Computed values

- Al2Ge2O7 [C2/c, monoclinic]: DFT-r2SCAN computed least direct gap 4.44 eV
- AgAu2Al3O6 [Cmcm]: DFT-HSE06 computed least direct gap 2.23 eV, computed band gap with spin-orbit coupling 2.13 eV
- La4Si4O13 [Pc, monoclinic]: DFT-r2SCAN computed least direct gap 4.60 eV
- Na2Y3AgTe6 [C2/m, monoclinic]: DFT-HSE06 computed least direct gap 2.16 eV, computed band gap with spin-orbit coupling 1.49 eV
- Ca2BiTaO6 [R3]: DFT-HSE06 computed least direct gap 5.01 eV, computed band gap with spin-orbit coupling 4.12 eV
- NaNbN2 [C2/c, monoclinic]: DFT-HSE06 computed least direct gap 2.68 eV, computed band gap with spin-orbit coupling 2.24 eV
- Sb4(AsN3)(N2)(N3)10 [P1, triclinic], NSP calculation: r²SCAN+rVV10 computed least direct gap 1.29 eV
- Nb2Mo3O14 [Cm, monoclinic], NSP calculation: r²SCAN+rVV10 computed least direct gap 2.75 eV